Simulation summary

At the PBE level, LiSc2NbO6 [Pm] (remark: doubtful) shows a directional harmonic mean hole mass ⟨1/m_h*⟩⁻¹ of 2.261 mₑ.